Compound  System  Theory  Remark  Result
bare Mo(110)  bis(ethylcyclopentadienyl)ruthenium adsorbed on a full inhibitor layer of trimethoxy(propyl)silane (bound by Si(nPr)(OMe)3 → SiC5H13O2* + CH2O* + ½ H2; 2.0 per nm²), 1.54 nm² cell  rev-vdW-DF2//r²SCAN+rVV10  not checked against measurements  adsorption energy of the intact molecule, negative when bound -0.69 eV
H_i near the a-Al2O3/a-In3GaZn2O8 interface  within amorphous In3GaZn2O8, 2.8 Å off interface 1, attached to 1 O in charge state q = +1, to 1 In and 1 Zn in charge state q = -1  TASK  one site in one model; shallow levels aren't counted; its depth differs with its charge  q for E_VBM ≤ EF ≤ E_CBM in a-In3GaZn2O8 1 e
wurtzite AlN doped with 16.7% Y on the cation sites  (0001) film with εxx = εyy = +2% in the film plane, one Al40Y8N48 SQS supercell, all dipoles reversed together via the layered hexagonal structure  r2SCAN  the same calculation in r2SCAN+rVV10 missed its lab check; real films switch at far lower fields  intrinsic switching field from the maximum slope of the energy path, forward 26.0 MV/cm; backward-switching intrinsic Ec, from the steepest gradient of the energy–polarization path 25.8 MV/cm
oxidative addition reaction PtCl2(CO)2 + H2O → PtH(OH)Cl2(CO)2 in the gas phase  -  CCSD(T)//ωB97X-D3(BJ)  the same calculation in ωB97M-V missed its lab check on activation energies; its basis overbinds saddles with such heavy atoms, so the barrier is probably too low  enthalpic barrier at 298 K from infinitely separated reactants along the singlet reaction path 261.3 kJ mol⁻¹